| compound | case | functional | remark | result |
|---|---|---|---|---|
| amorphous SiO2 with 4.1 OH per nm² | reaction O-[C4H12NSi]* + Ru(EtCp)(NC4H4) → O-Ru(NC4H4)* + [C4H12NSi]EtCp (Ru(EtCp)(NC4H4) = (ethylcyclopentadienyl)(pyrrolyl)ruthenium) at a full inhibitor layer of bis(dimethylamino)dimethylsilane (bound by SiMe2(NMe2)2 + H* → SiC4H12N* + C2H7N; 2.1 per nm²), 1.45 nm² cell | optB88-vdW//r²SCAN+rVV10 | not checked against measurements; a higher saddle may lie on the way; from a constrained structure, not a true saddle; one patch of a glass that a learned potential made; the slab has a lower form | E_TS − E(separated reactants) 2.68 eV; activation barrier from the adsorbed state 3.65 eV |
| amorphous Si3N4 with 4.3 NH2 and 4.3 NH per nm² | reaction [C2H3O2]* + Hf(NO3)4 → NO3* + [C2H3O2]Hf(NO3)3 at a full inhibitor layer of acetic acid (bound by AcOH + NH2* → C2H3O2* + NH3; 4.3 per nm²), 1.16 nm² cell | r²SCAN+rVV10 | not checked against measurements; from a constrained structure, not a true saddle; its edge-sharing tetrahedra may be unusually reactive; one patch of a glass that a learned potential made; the slab has a lower form | E_TS − E(separated reactants) 1.36 eV; activation barrier from the adsorbed state 2.71 eV |
| a-HfO2 slab with 6.7 surface OH per nm² | reaction O-H* + Hf(NEtMe)4 → O-Hf(NEtMe)3* + HNEtMe (Hf(NEtMe)4 = tetrakis(ethylmethylamido)hafnium) at a full inhibitor layer of butanethiol (bound by BuSH + OH* → C4H9S* + H2O; 3.3 per nm²), surface cell area 1.19 nm² | rev-vdW-DF2//r²SCAN+rVV10 | not checked against measurements; from a constrained structure, not a true saddle; one patch of a glass that a learned potential made | E_TS − E(separated reactants) 0.81 eV; activation barrier from the adsorbed state 1.58 eV; transition-state destabilization by the inhibitor (positive if raised), inhibited minus uninhibited surface at their respective best sites 2.57 eV |
| clean Cu(111) | reaction Hf(NMe2)4 → Hf(NMe2)3* + NMe2* (Hf(NMe2)4 = tetrakis(dimethylamido)hafnium) at a full inhibitor layer of iodoethane (bound by EtI → C2H5* + I*; 2.7 per nm²), surface cell area 1.48 nm² | r²SCAN+rVV10 | not checked against measurements; an unconfirmed saddle; the inhibitors move aside, over an unknown barrier | E_TS − E(separated reactants) 0.86 eV; activation barrier from the adsorbed state 1.61 eV |
| clean W(110) | reaction [C4H10O3P]H* + Hf(OtBu)4 → [C4H10O3P]Hf(OtBu)3* + tBuOH (Hf(OtBu)4 = tetrakis(tert-butoxo)hafnium) at a full inhibitor layer of butylphosphonic acid (bound by BuPO3H2 → PC4H10O3* + ½ H2; 5.4 per nm²), less one molecule per cell,, surface cell area 1.48 nm² | rev-vdW-DF2//r²SCAN+rVV10 | not checked against measurements; a higher saddle may lie on the way; an inhibitor lifts off the surface, over an unknown barrier; an unconfirmed saddle; the reference layer relaxed to a lower form | E_TS − E(separated reactants) 0.53 eV; activation barrier from the adsorbed state 1.21 eV |
| amorphous Al2O3 with 7.2 OH per nm² | reaction O-[C3H9Si]* + Mo(MeCp)(CO)2(NO) → O-Mo(CO)2(NO)* + [C3H9Si]MeCp (Mo(MeCp)(CO)2(NO) = dicarbonyl(methylcyclopentadienyl)(nitrosyl)molybdenum) at a full inhibitor layer of (dimethylamino)trimethylsilane (bound by SiMe3(NMe2) + H* → SiC3H9* + C2H7N; 2.7 per nm²), less one molecule per cell,, 1.11 nm² cell | r²SCAN+rVV10 | not checked against measurements; one patch of a glass that a learned potential made; the slab has a lower form | E_TS − E(separated reactants) 2.39 eV; activation barrier from the adsorbed state 3.26 eV; ΔE_rxn (separated reactants → adsorbed products) 1.48 eV; overall reaction energy, separated reactants to separated products 1.95 eV |
| clean Ru(0001) | reaction Hf(NMe2)4 → Hf(NMe2)3* + NMe2* (Hf(NMe2)4 = tetrakis(dimethylamido)hafnium) at a full inhibitor layer of butanal (bound by butanal → C4H7O* + ½ H2; 3.8 per nm²), surface cell area 1.57 nm² | r²SCAN+rVV10 | not checked against measurements; the inhibitors move aside, over an unknown barrier | E_TS − E(separated reactants) 1.63 eV; activation barrier from the adsorbed state 2.39 eV; transition-state destabilization by the inhibitor (positive if raised), inhibited minus uninhibited surface at their respective best sites 4.82 eV; ΔE_rxn (separated reactants → adsorbed products) 1.01 eV |
| bare TiN(100) surface | reaction Ru(tmm)(CO)3 → Ru(tmm)(CO)2* + CO* (Ru(tmm)(CO)3 = tricarbonyl(trimethylenemethane)ruthenium) at a full inhibitor layer of aniline (bound by aniline → C6H6N* + ½ H2; 4.5 per nm²), less one molecule per cell,, surface cell area 1.78 nm² | rev-vdW-DF2//r²SCAN+rVV10 | not checked against measurements; from a constrained structure, not a true saddle | E_TS − E(separated reactants) 0.63 eV; activation barrier from the adsorbed state 0.78 eV; transition-state destabilization by the inhibitor (positive if raised), inhibited minus uninhibited surface at their respective best sites 0.93 eV |